Task: estimate the DFT (r2SCAN) result for rhombohedral SrPtF6 (strontium platinum fluoride) (R-3, no. 148).
Answer: electron density of states mass 10 m_e, effective density of conduction states at 300 K 8e+20 per cm³, distance to the next conduction band 0.00 eV, hole mass 9.3 m_e, hole density of states mass 19 m_e and effective density of valence states at 300 K 2.1e+21 per cm³